Calculated properties

* Zr2InC MAX phase, -1% biaxial strain in the (0001) plane: LDA energy difference ΔE with respect to the unstrained lattice 4.016 meV atom⁻¹, half-trace of the in-plane stress tensor (compression negative) -3.178 GPa
* ordered PbZr0.5Ti0.5O3 (P4/mmm, #123): WC calculated Eg^dir 1.639 eV
* PbZnI4 (P3m1): PET-OMat-S+D3(BJ) (machine-learned potential) Voigt–Reuss–Hill shear modulus 5.13 GPa, Hill Young's modulus EH 13.90 GPa, single-crystal elastic constant C11 28.97 GPa, single-crystal elastic constant C12 19.74 GPa, single-crystal elastic constant C13 7.04 GPa, single-crystal elastic constant C33 22.61 GPa
* NbVCSi (R3m): r²SCAN enthalpy of formation -0.43 eV atom⁻¹
* MgSnO2 (Ama2, #40): MACE-MPA-0 (machine-learned potential) average volume per atom 15.8 Å³ per atom
* KCl: GGA-PBEsol hole effective mass mh* harmonically averaged over directions 1.589 m_e
* InAlO3 (R3m): SCAN (remark: doubtful) N(E) within ~0.2 eV of EF 0.085 states/eV per atom
* ordered Mg0.25Cd0.25Zn0.5O (Amm2, #38), -1.2% biaxial strain in the (001) plane: GGA-PBE hole effective mass mh* harmonically averaged over directions 0.515 m_e, energy difference ΔE with respect to the unstrained lattice 2.281 meV atom⁻¹, half-trace of the in-plane stress tensor (compression negative) -2.106 GPa